First-principles data

Compound  Space group  Case  Method  Mean outward displacement of first-shell atoms from the defect site [Å]  Maximum displacement of a host atom from its unrelaxed position [Å]
ZrNb₂Fe₉  R3̄m  neutral iron-on-niobium antisite defect, 36-atom cell  PBEsol  -0.033  0.095